Compound & Space group & System & Method & Remark & Result & experiment \\
\hline
Zr$_{2}$Ta$_{2}$Os$_{3}$Zn intermetallic & R$\bar{3}$m, no. 166 & - & r²SCAN & - & shear modulus 72.9 GPa; Young's modulus 194 GPa & - \\
aluminum sulfide & R3m, no. 160 & - & r2SCAN+rVV10 & - & net magnetic moment 0.00 μB per atom & - \\
Bi3NiO6 & P-1 & - & r2SCAN+U+rVV10 & - & formation energy -1.28 eV per atom & - \\
Zn3CoTe5 & P21 & - & r2SCAN+rVV10 & - & formation energy -0.36 eV per atom & - \\
manganese(II) oxide & P4$_{2}$/mnm, no. 136 & - & HSE06 & - & largest atomic moment 3.99 μB; magnetisation 0.00 T; lead of parallel spins over the best other order -156 meV per magnetic atom & MnO (rock-salt, Fm-3m): ordered moment 4.7 μB (for Mn) \\
CuZr$_{2}$O$_{5}$ (copper zirconium oxide) & P2$_{1}$2$_{1}$2$_{1}$, no. 19 & - & r²SCAN & - & density 5.36 g/cm³; energy above competing phases 120 meV/atom; cohesive energy 6.56 eV/atom & - \\
PtGe$_{3}$ (platinum germanide) & Cmcm, no. 63 & - & r²SCAN & - & net magnetic moment 0.00 μB per atom & - \\
Ti$_{6}$Sn$_{2}$O (titanium tin oxide) & I4/mmm, no. 139 & - & r²SCAN & - & largest atomic moment 0.50 μB; magnetisation 0.00 T; size of the spin polarisation at Fermi level 0.00 %; lead of parallel spins over the best other order -23 meV per magnetic atom & - \\
Ca2RuH6 & Fm-3m & - & r²SCAN & - & shear modulus 45 GPa; Young's modulus 108 GPa & - \\
Bi$_{2}$CoO$_{5}$ (bismuth cobalt oxide) & C2/m, no. 12 & - & r2SCAN+U+rVV10 & - & volume 12.6 Å³ per atom & - \\
K$_{3}$RuO$_{3}$ (potassium ruthenium oxide) & P4$_{2}$/mnm, no. 136 & - & r²SCAN & - & volume 18.3 Å³ per atom & - \\
Ga2GeSb & Pm & - & r2SCAN+rVV10 & - & net magnetic moment 0.00 μB per atom & - \\
InGeO & R$\bar{3}$m, no. 166 & - & r²SCAN & - & density 6.77 g/cm³; energy above competing phases 260 meV/atom; cohesive energy 3.81 eV/atom; states at Fermi level 0.22 per eV per atom & - \\
V$_{6}$Fe$_{3}$B (vanadium iron boride) & Cmcm, no. 63 & - & r²SCAN & - & density 6.63 g/cm³; energy above competing phases 43 meV/atom; cohesive energy 5.05 eV/atom; states at Fermi level 0.61 per eV per atom & - \\
Mg3Fe9O16 & P1 & - & r2SCAN+U & - & net magnetic moment 0.50 μB per atom & - \\
V2O5 & Imm2 & (112) surface & r²SCAN & - & surface energy 0.41 J/m² & - \\
Fe3Sn & Pm-3m & double counting: fixed, bands: pbesol, kelvin: 600 & PBEsol+DMFT at 600 K with a fixed double counting, paramagnetic & - & paramagnet's gap by DMFT 0.0 eV; paramagnet's largest lasting local moment along one axis by DMFT 1.96 μB; largest instantaneous local moment along one axis by DMFT 2.41 μB & - \\
Cu2GaGe & P21/m & - & r²SCAN & - & formation energy -0.04 eV per atom & - \\
Ga4Ge3 & C2/c & - & r²SCAN & - & density 5.52 g/cm³; energy above competing phases 35 meV/atom; cohesive energy 3.25 eV/atom; states at Fermi level 0.13 per eV per atom & - \\
In$_{2}$RuO$_{5}$ (indium ruthenium oxide) & P$\bar{3}$c1, no. 165 & - & r²SCAN & the magnetic order is undecided & net magnetic moment 0.25 μB per atom & - \\
BeFe$_{2}$CeB$_{5}$ & Imm2 & - & r²SCAN & - & density 6.17 g/cm³; energy above competing phases 105 meV/atom; cohesive energy 5.72 eV/atom; states at Fermi level 0.32 per eV per atom & - \\
LiV$_{3}$Te$_{4}$ (lithium vanadium telluride) & P6$_{3}$/mmc, no. 194 & - & r2SCAN+rVV10 & - & largest atomic moment 2.36 μB; magnetisation 0.00 T; size of the spin polarisation at Fermi level 0.00 %; lead of parallel spins over the best other order -47 meV per magnetic atom & - \\
V$_{3}$Tc$_{3}$MnRu intermetallic & R$\bar{3}$m, no. 166 & (01$\bar{1}$2)-oriented surface & r²SCAN & - & surface energy 3.10 J/m² & - \\
YAlCO & P6$_{3}$mc, no. 186 & (10$\bar{1}$0)-oriented surface & r²SCAN & - & surface energy 1.33 J/m² & - \\
TiF4 & Fdd2 & - & r2SCAN+rVV10 & - & density 3.39 g/cm³; cohesive energy 5.33 eV/atom & TiF4 (Pnma): density 2.798 g/cm³ (293.7 K), cohesive energy 5.06 eV per atom (heats of formation) \\
Cs$_{4}$Sb$_{2}$IBr$_{2}$Cl$_{9}$ & I$\bar{4}$m2, no. 119 & - & r²SCAN & - & volume 34.5 Å³ per atom & - \\
V$_{4}$MnFe$_{2}$ intermetallic & C2/m, no. 12 & - & r²SCAN & - & largest atomic moment 2.79 μB; magnetisation 0.00 T; size of the spin polarisation at Fermi level 0.00 % & - \\
BaGa$_{4}$O$_{7}$ (barium gallium oxide) & P$\bar{3}$1c, no. 163 & - & r²SCAN & - & formation energy -2.32 eV per atom & - \\
gallium(III) telluride & Cmcm, no. 63 & - & r2SCAN+rVV10 & - & theoretical band gap 0.06 eV & Ga2Te3 (F-43m): band gap 1.1 eV (298 K) \\
LaCu$_{3}$O$_{2}$(CO$_{3}$) & Pcca, no. 54 & - & r2SCAN+rVV10 & - & volume 13.3 Å³ per atom & - \\
CdIn$_{2}$SiAs$_{4}$ & I$\bar{4}$2m, no. 121 & - & r2SCAN+rVV10 & - & net magnetic moment 0.00 μB per atom & - \\
copper selenate & Pnma, no. 62 & - & r2SCAN+rVV10 & - & volume 12.1 Å³ per atom & - \\